## Sr₂FeO₄ [I4/mmm]
PBE results
remark: doubtful
average DOS within approximately ±0.2 eV of the Fermi level: 0.284 states/eV per atom
DOS spin polarization near E_F: -50.19 %